Formula & Case & Method & Remark & Initial-state Zr 3d binding-energy shift (relative to the mean line 3 to 5.5 Å from the metal in the amorphous ZrO2) [eV] \\
\hline
TiN(001)/a-ZrO$_{2}$/TiN(001) stack with 5.2 extra O atoms per nm² & model's only Zr atom bonded to five O in the amorphous ZrO2 in a stack & PBEsol on r²SCAN geometries & atoms' shifts narrowly missed their lab check; one small model of the interface; the shift's zero is unsure by a few tenths of an eV & 0.05 \\